Formula; Case; Theory; Remark; Result
bare (100) face of TiN; "reaction Hf(OtBu)4 → C16H35HfO4* + H* (by C-H scission, with the H going to the surface's N; Hf(OtBu)4 = tetrakis(tert-butoxo)hafnium), lateral cell area: 1.78 nm²"; r²SCAN+rVV10; -; "dTS(H–N) of the bond formed in the reaction 1.16 Å; dTS(C–H) of the bond cleaved in the reaction 1.62 Å; lower bound on ν_imag of the transition state 471 1/cm"
clean distorted cubic-phase TaN(100); "reaction Hf(NEtMe)4 → C12H31HfN4* + H* (by C-H scission, with the H going to the surface's N; Hf(NEtMe)4 = tetrakis(ethylmethylamido)hafnium), lateral cell area: 1.54 nm²"; r²SCAN+rVV10; "a structure isn't fully relaxed; the ideal slab's distortion is peculiar to this cell"; "dTS(H–N) of the bond formed in the reaction 1.34 Å; dTS(C–H) of the bond cleaved in the reaction 1.45 Å; lower bound on ν_imag of the transition state 1509 1/cm"
Si0.5Ge0.5(100), with OH on each dimer's Si and H on its Ge, on alternate sides of the row; reaction Ge-H* + Hf(NMe2)4 → Ge-Hf(NMe2)3* + HNMe2 (Hf(NMe2)4 = tetrakis(dimethylamido)hafnium), 1.22 nm² cell; r²SCAN+rVV10; one random arrangement of the alloy; "dTS(H–N) of the bond formed in the reaction 1.41 Å; dTS(Hf–Ge) of the bond formed in the reaction 4.27 Å; dTS(Ge–H) of the bond cleaved in the reaction 1.80 Å; lower bound on ν_imag of the transition state 874 1/cm"